Calculated properties

Task: estimate the vdW-DF-cx result for TiMo2VTe8 [Pm].
Answer: density of states within about 0.4 eV of the Fermi level 0.515 states/eV per atom

Q: What does DFT (r2SCAN) give for Ta₄AlC₃ MAX phase ((0001) in-plane biaxial strain of +1.2%)?
A: The density of states within about 0.4 eV of the Fermi level is 0.294 states/eV per atom, the energy relative to the unstrained cell is 5.683 meV/atom and the mean in-plane stress, positive in tension is 6.029 GPa.

Q: What does DFT (PBEsol) give for VAl₅ [R-3c]?
A: The density of states within about 0.4 eV of the Fermi level is 0.389 states/eV per atom.

Task: estimate the DFT (PBEsol) result for PtPdTe₂Se₂ [P3m1] (+2% [11-20] uniaxial strain).
Answer: density of states within about 0.4 eV of the Fermi level 0.378 states/eV per atom, energy relative to the unstrained cell 2.852 meV/atom and uniaxial stress, positive in tension 2.134 GPa

Task: estimate the revTPSS result for Mg₁₄ZnSn [Amm2].
Answer: density of states within about 0.4 eV of the Fermi level 0.392 states/eV per atom

Task: estimate the rSCAN result for CdNb₂Se₆ [P4₂/mnm].
Answer: density of states within about 0.4 eV of the Fermi level 0.281 states/eV per atom

Task: estimate the DFT (LDA) result for NbWAl₁₀ [P312] ((0001) in-plane biaxial strain of +0.75%) (remark: doubtful).
Answer: density of states within about 0.4 eV of the Fermi level 0.309 states/eV per atom

Task: estimate the DFT (r2SCAN) result for In [C2/m].
Answer: density of states within about 0.4 eV of the Fermi level 0.468 states/eV per atom

Q: What does DFT (LDA) give for Hf3Nb3CrN7 [Cm]?
A: The density of states within about 0.4 eV of the Fermi level is 0.335 states/eV per atom.

Task: estimate the DFT (r2SCAN) result for TaSiC₂ [P3m1] ((0001) plane strained biaxially by +3%, remaining dimensions unchanged).
Answer: density of states within about 0.4 eV of the Fermi level 0.269 states/eV per atom

Task: estimate the DFT (PBEsol) result for AgAlSe₂ [Pm] (remark: doubtful: the average over energy may be far from the value at the Fermi level itself, and can even change the other way).
Answer: density of states within about 0.4 eV of the Fermi level 0.393 states/eV per atom

Task: estimate the DFT (PBE) result for VW [R-3m] (remark: doubtful).
Answer: density of states within about 0.4 eV of the Fermi level 0.833 states/eV per atom